First-principles data

crystal & space group & system & theory & result \\
\hline
BiSbTe3 & P2/m, monoclinic & substitutional yttrium impurity at the antimony site, ordered alloy & r²SCAN+rVV10 & QTAIM charge of the Y atom with the defect in the 0 charge state 1.82 e \\
ferroelectric strontium bismuth tantalate & - & substitutional yttrium impurity at the bismuth site & r2SCAN & QTAIM charge of the Y atom with the defect in the +4 charge state 2.29 e; QTAIM charge of the Y atom with the defect in the 0 charge state 2.28 e \\